Computed values

Compound  Space group  Case  Theory  Result
Sn7Si5  P3m1  +1.2% uniaxial strain along [11-20]  BLYP  calculated Eg 0.00 eV
MgZnS2  Cm  +1.2% biaxial strain in the (001) plane  MS2  calculated smallest valence-to-conduction band gap at the same k-point 3.191 eV